Simulation summary

We ran LDA on r2SCAN+rVV10 geometries on a Pca2_1 HfO2 (111) slab in vacuum (10 cation layers) (polar c axis, OH⁻ groups added to the positive face and H⁺ ions to the negative face, 1 of each per 45 Å² surface cell) (remark: not checked against measurements) and found that its surface energy σ (mean of both faces, relative to the crystal and free H2O at 0 K) is 1.17 J/m^2, its energy measured from the monoclinic (P21/c) bulk and a reservoir of free H2O at 0 K is 212.8 meV per cation, its E_rel of the parent crystal (reference: bulk monoclinic P21/c) is 48.6 meV per cation and its ΔE per surface charge pair added by H2O uptake, vs. the bare slab (negative if favorable) is -3.879 eV. We ran LDA on rescaled PBEsol geometries on the (153) surface of titanium mononitride [Fm-3m] (Ti-terminated (111) terraces with unreconstructed steps, PBEsol-preferred edge termination at μ halfway between the pure-element limits, least-coordinated atom Ti with 3 neighbours, N-rich by 1 atom per period relative to bulk plus terraces) (remark: not checked against measurements) and found that its surface energy σ (chemical potentials midway between the pure elements' limits) is 3.19 J/m^2. We ran r2SCAN+rVV10 on a free-standing (010) film of 4 cation layers cut from polar orthorhombic (Pca21) Hf0.5Zr0.5O2 (polar axis c, Hf and Zr in alternate planes, bare) (remark: not checked against measurements; it may have no barrier to the lower form; only metastable) and found that its surface energy σ (mean of both faces) is 2.18 J/m^2, its energy with respect to the bulk monoclinic (P21/c) phase is 943.2 meV per cation, its ΔE above the lowest-energy configuration found for the same film is 140 meV per cation and its magnitude of the vacuum-level step across the film is 0.00 eV. When a free-standing (100) film of 6 cation layers cut from cubic (fluorite, Fm-3m) CeO2 (with 1 HCl taken up on each face per 29 Å² cell) is calculated with r2SCAN+rVV10 (remark: not checked against measurements), the surface energy σ (mean of both faces, relative to the crystal and free HCl at 0 K) is 0.71 J/m^2, the ΔE vs. bulk cubic (Fm-3m) fluorite plus isolated HCl at 0 K is 217.4 meV per cation and the mean HCl uptake energy per molecule, relative to the adsorbate-free film (negative if downhill) is -2.224 eV. We ran r2SCAN+rVV10 on rescaled PBEsol geometries on the (5 -1 1) surface of Co [Fm-3m] (unreconstructed, vicinal to (100)) (remark: not checked against measurements) and found that its surface energy σ is 3.02 J/m^2. We ran PBEsol on r2SCAN+rVV10 geometries on a (-201)-cut slab of θ-Al2O3 (C2/m) with 6 cationic layers and vacuum on both sides (11.8 × 2.9 × 5.6 Å cell setting, 2×1 lateral supercell, uptake of 2 H2O per 41 Å² of each surface) (remark: the same calculation in r2SCAN+rVV10 missed its lab check) and found that its surface energy σ (mean of both faces, relative to the crystal and free H2O at 0 K) is -0.09 J/m^2 and its mean H2O uptake energy per molecule, relative to the adsorbate-free film (negative if downhill) is -1.774 eV. We ran r2SCAN+rVV10 on a free-standing (110) film of 2 cation layers cut from α-PbO2-type (Pbcn) GeO2 (indexed on a 4.3 × 5.3 × 4.8 Å cell, bare) (remark: not checked against measurements) and found that its surface energy σ (mean of both faces) is 1.57 J/m^2, its relative energy with respect to the bulk rutile phase (P42/mnm) is 899.4 meV per cation, its total energy of the uncleaved crystal relative to that of bulk rutile (space group P42/mnm) is 99.7 meV per cation and its magnitude of the vacuum-level step across the film is 0.00 eV. When a vacuum-separated ZrO2 (011) slab containing 12 cation planes and constructed from the nonpolar orthorhombic structure (space group Pbcn) (indexing cell: 5.0 × 5.6 × 5.2 Å, adsorbates: none) is calculated with r2SCAN+rVV10 (remark: not checked against measurements; the Pbcn crystal isn't quite a minimum; it may have no barrier to the lower form; only metastable), the surface energy σ (mean of both faces) is 1.93 J/m^2, the energy with respect to the bulk monoclinic (P21/c) phase is 529.0 meV per cation and the ΔE above the lowest-energy configuration found for the same film is 54 meV per cation. We ran LDA on r2SCAN+rVV10 geometries on a free-standing (110) film of 10 cation layers cut from zinc blende (F-43m) ZnO (indexed on a 4.5 × 4.5 × 4.5 Å cell, 2×2 cell, with 3 H2O taken up on each face per 58 Å² cell) (remark: the same calculation in r2SCAN+rVV10 missed its lab check) and found that its surface energy σ (mean of both faces, relative to the crystal and free H2O at 0 K) is -0.07 J/m^2 and its mean H2O uptake energy per molecule, relative to the adsorbate-free film (negative if downhill) is -1.537 eV. When an unsupported (100) film of bct (P42/mnm) AlN, 6 cation layers thick (5.3 × 5.3 × 3.1 Å cell setting, 2×1 lateral supercell, uptake of 2 HF per 33 Å² of each surface) is calculated with r2SCAN+rVV10 (remark: not checked against measurements), the surface energy σ (mean of both faces, relative to the crystal and free HF at 0 K) is -1.11 J/m^2, the ΔE vs. bulk WZ (P63mc) + free HF at 0 K is -116.9 meV per cation, the parent-phase energy above bulk wurtzite (P63mc) is 71.5 meV per cation and the mean HF uptake energy per molecule, relative to the adsorbate-free film (negative if downhill) is -3.105 eV. We ran PBEsol on the (375) surface of nickel disilicide (fluorite structure, unreconstructed, vicinal to (111), terraces terminated by a complete Si-Ni-Si trilayer, third most stable edge termination in PBEsol at mid-range chemical potentials, lowest-coordinated atom 4-fold Ni, Si deficit of 1 per period relative to bulk plus terraces) (remark: not checked against measurements) and found that its surface energy σ (chemical potentials midway between the pure elements' limits) is 1.50 J/m^2. When a free-standing α-Ga2O3(10-10) thin film (corundum, R-3c, 13 cation layers) (indexing cell: 5.0 × 5.0 × 13.4 Å, adsorbates: none) is calculated with r2SCAN+rVV10 (remark: not checked against measurements), the surface energy σ (mean of both faces) is 2.03 J/m^2, the ΔE vs. bulk β (C2/m) is 325.9 meV per cation, the bulk polymorph energy of the parent structure relative to β (C2/m) is -1.3 meV per cation and the magnitude of the vacuum-level step across the film is 0.00 eV.